Computed values

Q: What does PBEsol give for tetragonal NaAlSe2 [I-42d]?
A: The highest zone-centre vibration of the computed cell is 377.5 cm⁻¹.

Q: What does r2SCAN give for a neutral vacancy on the yttrium sublattice (V(Y)) (3-fold site) in rhombohedral Y8BTe4S3 [R-3m] (32-site supercell)?
A: The mean outward shift of the defect site's first shell of neighbours is 0.075 Å and the largest shift of a host atom is 0.129 Å.

Q: What does r²SCAN+SOC give for the (110) surface of Cs2ThH2S4 [P-1] (9.8 Å film)?
A: The electron affinity is 1.76 eV.

Task: estimate the vdW-DF-cx result for selenium on the tellurium site (Se(Te)) in 1T-TiTe2 [P-3m1] (1 of 18 replaced).
Answer: density of states within about 0.4 eV of the Fermi level 0.521 states/eV per atom